Calculated properties

ordered Sb2Se0.5Te2.5(0 1 0) (Cm) (4.2 Å thick) was studied in DFT-PBEsol, where its mean distance to the nearest neighbour equals 2.722 Å, its distance between the film's outermost nuclei equals 4.282 Å and its shortest distance between two atoms equals 2.576 Å. Within DFT-PBE, LaAgAl3(1 0 0) (I4mm) (13.1 Å thick) is found to have a mean distance to the nearest neighbour of 2.741 Å, a distance between the film's outermost nuclei of 11.19 Å and a shortest distance between two atoms of 2.551 Å. Within DFT-PBEsol, the (010) surface of β-TaNO (P21/c) (5.0 Å film) is found to have a mean distance to the nearest neighbour of 1.925 Å, a distance between the film's outermost nuclei of 3.936 Å and a shortest distance between two atoms of 1.877 Å. The (11-20) surface of MgZn4Te5 (R3m) (4.3 Å film) was studied in DFT-r2SCAN, where its mean distance to the nearest neighbour equals 2.593 Å, its distance between the film's outermost nuclei equals 3.015 Å and its shortest distance between two atoms equals 2.568 Å.